DFT results

r²SCAN+rVV10 predicts that an isolated slab with 8 metal-atom layers built from bulk ferroelectric Pca21 HfO2 in the (011) orientation (polar axis c, with 3 × (O added as a peroxide) on each face per 37 Å² cell) (remark: not checked against measurements) has a mean d(M–O_3c) at the P⁻ surface of 2.07 Å, a Bader charge averaged over O atoms bound to 3 cations on the face with negative polarization charge of -1.27 e, a mean bond length of peroxide O bound to 1 cation (at the polarization's negative face) of 2.01 Å, a mean Bader charge of peroxide O bound to 1 cation (at the polarization's negative face) of -0.53 e, a mean bond length of peroxide O bound to 2 cations (at the polarization's negative face) of 2.27 Å and a mean Bader charge of peroxide O bound to 2 cations (at the polarization's negative face) of -0.56 e.